Computed values

Crystal; Symmetry; Functional; Computed bandgap energy [eV]
CoGa2GeO6; C2/c; DFT-HSE06; 2.68
Rb2PbNpO6; Fm-3m; DFT-HSE06; 2.45